formula	case	method	remark	result
intermediate in the aqueous cleavage of the Si-N bond of Si(OH)3-NH2 (a cluster model of silicon nitride) by water (helped by F⁻)	3 further explicit waters, etchant at 1 mol/L, associative path; at this point: adduct	ωB97M-V/SMD//B3LYP-D4	-	WBI(Si–N_leaving) 0.42; IAO partial charge of the central Si 1.83 e; IAO charge on the leaving N -0.76 e
a-InGaZnO₄ (cooling rate 3 K/ps)	O atom (bonded to 1 Ga and 3 Zn; 3.20 Å from the defect) at an O vacancy holding two H (charge +2; as one H on metal and a hydroxyl; the missing O was bonded to 2 In, 1 Ga and 1 Zn; nearest metals Ga at 1.9 Å, Zn at 2.1 Å, In at 2.3 Å, In at 2.5 Å and Zn at 3.3 Å)	DFT (r2SCAN)	such values missed their lab check; a learned potential made the glass	¹⁷O QCC (C_Q) 2.80 MHz; quadrupolar asymmetry parameter ηQ 0.54
the reaction RhH(PF3)2* → Rh(PF3)2* + H* on Rh(111)	-	r2SCAN+rVV10//rev-vdW-DF2	the same calculation in rev-vdW-DF2 missed its lab check; a bond is so stretched that an adsorbate may be little more than its pieces; a ligand is bound by another atom than usual; the slab's lower magnetic state isn't used	energy barrier for the surface reaction from the adsorbed initial state 0.25 eV
CN-covered Ir(111)	slab area 1.03 × 10⁻¹⁴ cm² per cell	rev-vdW-DF2	-	adlayer energy of formation normalized per adsorbate, 9.7 adsorbates per nm², reference gases CH₄, NH₃ and H₂ 2.87 eV; adlayer energy of formation normalized per adsorbate, 10.7 adsorbates per nm², reference gases CH₄, NH₃ and H₂ 2.94 eV; adlayer energy of formation normalized per adsorbate, 11.6 adsorbates per nm², reference gases CH₄, NH₃ and H₂ 3.03 eV; adlayer energy of formation normalized per adsorbate, 15.5 adsorbates per nm², reference gases CH₄, NH₃ and H₂ 3.43 eV
slab model of the tetragonal HfO₂ (112) surface (P42/nmc, free-standing, 4 cation layers)	bare slab, Miller indices for a 3.6 × 3.6 × 5.2 Å cell	r2SCAN+rVV10	not checked against measurements; the film left that phase as it relaxed, and what it became depends on the search	slab energy in excess of the bulk crystal divided by the total area of both surfaces 1.765 J/m²; energy difference E − Em (m: bulk monoclinic P21/c phase) 1129.2 meV per cation; absolute value of the vacuum-level discontinuity across the film 0.00 eV
reaction Mo((CH3)3CNH2)N* → MoN* + (CH3)3CNH2* on Mo/N-terminated β-Mo2N(001)	-	r2SCAN+rVV10//rev-vdW-DF2	this method puts whole depositions too far uphill	ΔrE for separately adsorbed species 0.34 eV
bare Cu(111)	Br atom (bonded to Ti, and to 2 Cu of the surface; one of 2 alike) of intact adsorbed TiBr4, coverage 1.14 per nm²	r2SCAN on r2SCAN+rVV10 geometries	-	ground-state Bader charge of Br -0.53 e; net Bader charge of the core-ionized bromine atom, core-hole charge included -0.02 e; Bader electrons gained by the adsorbate upon core-hole creation (overestimates the charge transfer) 0.65
gaseous BMeF	name: fluoro(methyl)boron	binary-encounter-Bethe (BEB) theory on Hartree-Fock orbitals with an ωB97M-V threshold	not checked against measurements	σ_ion (total, electron impact, 10 eV) 0.184 Å²; σ_ion (total, electron impact, 12 eV) 0.384 Å²; σ_ion (total, electron impact, 15 eV) 0.642 Å²; σ_ion (total, electron impact, 20 eV) 1.64 Å²; σ_ion (total, electron impact, 30 eV) 3.43 Å²; σ_ion (total, electron impact, 50 eV) 5.07 Å²